Simulation summary

| compound | space group | functional | formation energy [eV/atom] |
|---|---|---|---|
| Ag12AlSiSb2 | Fmm2 | DFT-PBE | 0.05 |